Computed values

rev-vdW-DF2 run on α-cristobalite SiO₂(101) with a single-silanol density of 4.9 nm⁻², band of the C-C stretch of CH2 bonded to C and O (mixed with the rock of CH2 bonded to C and O; one mode per cell) at the reacting site after the step O-HfCl3* + glycol → O-HfCl2(OCH2CH2OH)* + HCl (earlier: HfCl4 binds at O-H and loses Cl as HCl), computational cell 1.6 nm² in area (remark: the product may have lower forms) finished: mean length of the stretching bonds = 1.517 Å
a mean-field microkinetic model on rev-vdW-DF2 (worse than guessing on published processes) run on EtCpRu(DMPD)/NH₃/H₂ thermal ALD of Ru on Ru(0001), doses: 10 Pa for 2 s then 100 Pa for 10 s then 100 Pa for 10 s, with 5 s purges, dmpd: 2,4-dimethylpentadienyl (remark: this model missed its lab check; the model has no sink for the precursor's carbon, so any that stays limits growth; no growth of Ru, with solid C favoured; that may be false, as this functional puts deposition too far uphill) finished: net Ru growth per cycle (200 °C) = 0.00 atoms/nm²
r2SCAN+rVV10 run on hydroxylated (111)-oriented slab of bixbyite In₂O₃ with 3.4 bridged OH groups per nm², O atom (in C2H3O2; bonded to C, and to In of the surface) of reacted acetic acid (split into C2H3O2 (on In) and H (on O)), surface coverage 0.56 nm⁻² (remark: other products may be lower) finished: bond length O-C = 1.25 Å, bond length O-In (to the surface) = 2.33 Å, height above the adsorbate-free surface's top heavy atom = 0.2 Å
r²SCAN run on amorphous In-Zn oxide (In:Zn = 1:2), Zn atom (bonded to 4 O; to 5 O without the defect; 3.21 Å from the defect) at interstitial H (charge -1; as H on metal; nearest metals Zn at 1.6 Å, In at 1.9 Å, Zn at 2.1 Å, Zn at 2.6 Å and Zn at 3.2 Å) (remark: not checked against measurements; a learned potential made the glass; usually not the lowest form at this charge; without the cell's charged background, about 0.2 eV higher per unit of positive charge; with the core hole its sign may differ) finished: initial-state Zn 1s binding-energy shift (relative to its element's mean in the defect-free film) = 0.14 eV, initial-state Zn 1s binding-energy shift (relative to the same atom without the defect) = 0.12 eV